Simulation summary

Ti2Ru5OsAl4 [P-3m1] by SCAN -> volume 14 A^3/atom
Fe11Ti(PO4)8 [P-1, No. 2] by r²SCAN+U -> volume 12 A^3/atom
ZnGa3TiN5 [P1] by r²SCANh -> ΔE_f -0.8 eV per atom
Zr3Ir [P4/mmm, No. 123] by DFT-r2SCAN -> mass density 9.52 g/cm^3, energy relative to the most stable decomposition products 105 meV atom⁻¹, cohesive energy of the solid 6.52 eV per atom, DOS at the Fermi level 0.93 per eV per atom
Ti5C4N [Cmcm], (010) surface by the study of adsorption in BEEF-vdW (on RPBE's structures) -> BEEF-vdW ensemble uncertainty in the H adsorption energy 0.10 eV
ordered MgSe0.75S0.25 (110) [P-43m, No. 215] by r²SCAN+rVV10 -> E_surf 0.7 J m-2
ordered GeTe0.25Se0.75 (11-20) [P3m1, No. 156] by DFT-r2SCAN -> E_surf 0.3 J m-2
SnH6C2P2O6 [P31c, No. 159] by r²SCAN+rVV10 -> bulk modulus B 14 GPa